Simulation summary

| Crystal | Symmetry | Case | Functional | Remark | Result |
|---|---|---|---|---|---|
| cadmium telluride CdTe | - | substitutional Pb impurity at the Cd site | HSE | - | emission FWHM at room temperature for electron capture in charge state +1 0.28 eV |
| MgZn3Se4 | P-43m | interstitial Mo, an ordered alloy | DD-RSH-CAM | a lower state may be missing; this method missed its lab check on levels | free-to-bound emission linewidth at room temperature (hole capture in charge state +1) 0.32 eV |
| bixbyite Dy₂O₃ | - | substitutional Br impurity at the O site | HSE | a lower state may be missing; this method missed its lab check on levels | free-to-bound emission linewidth at room temperature (hole capture in charge state 0) 0.62 eV |